First-principles data

## MnZn3Te4 in P-42m, (110)-plane biaxial strain: -1.6%
revM11 results
largest local magnetic moment (spin contribution): 4.525 Bohr magnetons

## Rb2CrF5 in P4/mmm, +4.5% biaxial strain in the (001) plane
LDA results
largest local magnetic moment (spin contribution): 2.927 Bohr magnetons

## W2V2SSe7 in P3m1, in the unit cell of W2Mo2SSe7
HISS results
largest local magnetic moment (spin contribution): 1.260 Bohr magnetons

## AgCuAsO4 in I-4, [100]–[001] shear strain: +1.5%
HSE06 results
remark: doubtful: it relaxed to a cell whose proportions differ from the given one's by over 8%
largest local magnetic moment (spin contribution): 0.789 Bohr magnetons
total energy per atom referenced to zero strain: 0.197 meV/atom
shear stress: 0.290 GPa

## BaIrSiO6 in P312
HSE12s results
largest local magnetic moment (spin contribution): 1.422 Bohr magnetons

## Eu4CdSTe4 in R3m
LDA+U results
largest local magnetic moment (spin contribution): 6.752 Bohr magnetons

## InMnGaF6 in P312, (0001)-plane biaxial strain: +1.5%
r²SCAN+rVV10 results
largest local magnetic moment (spin contribution): 4.442 Bohr magnetons
total energy per atom referenced to zero strain: 1.929 meV/atom
direction-averaged in-plane stress σip (positive for tension): 1.290 GPa

## SrCoF6 in R-3m, uniaxial strain ∥ [1-100]: +2.25%
MVS results
largest local magnetic moment (spin contribution): 3.583 Bohr magnetons

## Cu2MnSiSe2Te2 in Fmm2
PBEsol+SOC results
largest local magnetic moment (spin contribution): 4.202 Bohr magnetons
largest magnitude of the atomic orbital moment μL: 0.029 Bohr magnetons

## FeScF6 in R-3
r²SCANh results
largest local magnetic moment (spin contribution): 4.267 Bohr magnetons

## K2FeGeTe4 in I-42m, uniaxial strain ∥ [001]: -1%
PBEsol results
largest local magnetic moment (spin contribution): 3.233 Bohr magnetons
total energy per atom referenced to zero strain: 0.519 meV/atom
uniaxial normal stress (compression negative): -0.514 GPa

## NiSnF6 in R-3, ε = -3% along [0001], all other strain components zero
r²SCAN-L results
largest local magnetic moment (spin contribution): 1.737 Bohr magnetons
total energy per atom referenced to zero strain: 4.174 meV/atom
uniaxial normal stress (compression negative): -3.093 GPa

## VF2Cl2 in P2/c, P = 3 GPa
LDA+U results
largest local magnetic moment (spin contribution): 1.028 Bohr magnetons

## Li2ReBr4Cl2 in P-1
r2SCAN results
remark: not the ground state
largest local magnetic moment (spin contribution): 1.911 Bohr magnetons

## MnBeZn2O4 in I-42m, -0.8% uniaxial strain along [110]
r²SCAN+rVV10 results
largest local magnetic moment (spin contribution): 4.159 Bohr magnetons
total energy per atom referenced to zero strain: 0.289 meV/atom
uniaxial normal stress (compression negative): -1.107 GPa

## MnTe in Cmc21, +2.4% biaxial strain in the (100) plane, other dimensions held
AM05+U results
largest local magnetic moment (spin contribution): 4.487 Bohr magnetons
measured: unstrained MnTe (NiAs type, P63/mmc): ordered moment = 5 μB (for Mn)

## ZnVO3 in Cmcm
r2SCAN results
largest local magnetic moment (spin contribution): 0.794 Bohr magnetons

## IrWO4 in I41md
TPSS results
remark: doubtful: a missing or small moment may come from starting with too little spin, or none
largest local magnetic moment (spin contribution): 0.000 Bohr magnetons

## CaCoS2O8 in C2/m
LAK results
largest local magnetic moment (spin contribution): 2.757 Bohr magnetons

## Cu2SnSiO6 in Pmm2, +2.25% shear strain between [100] and [010]
PBEsol results
remark: not the ground state; doubtful: it relaxed to a cell whose proportions differ from the given one's by over 8%
largest local magnetic moment (spin contribution): 0.608 Bohr magnetons
total energy per atom referenced to zero strain: 0.468 meV/atom
shear stress: 0.556 GPa

## NiC2N2SeS in Cm, +3% uniaxial strain along [010], other dimensions held
HISS results
largest local magnetic moment (spin contribution): 1.632 Bohr magnetons

## Li2ReBr2Cl4 in P-1
PBEsol+SOC results
remark: not the ground state
largest local magnetic moment (spin contribution): 2.197 Bohr magnetons
largest magnitude of the atomic orbital moment μL: 0.058 Bohr magnetons

## YCoF6 in R-3, in the unit cell of InCoF6
HSE06 results
largest local magnetic moment (spin contribution): 3.330 Bohr magnetons

## nickel gallium sulfide in C2/m, ε = -4.5% along [010], all other strain components zero
HSE06 results
largest local magnetic moment (spin contribution): 1.534 Bohr magnetons